Simulation summary

| crystal | case | method | closest approach of the molecule's N to any surface Ru atom [angstrom] | Δd_max(Si–N)/d0 upon adsorption [%] | Bader charge of the adsorbate [e] |
|---|---|---|---|---|---|
| clean Ru(0001) surface | (tert-butyl)(dimethylamino)dimethylsilane adsorbed, 1.01 nm² cell | r2SCAN+rVV10 | 2.41 | 5 | 0.03 |